diffusion of the Si self-interstitial along the coincidence interface of tetragonal MoSi2(110) with N-terminated TiN(111), periodic interface cell with 4:9 surface cells, 0.1° between the lattices, TiN strain 0.9% × 0.6%
functional: RPBE
remark: the same calculation in r2SCAN missed its lab check; an idealized interface
defect segregation energy with respect to bulk MoSi2 (negative = bound): -4.94 eV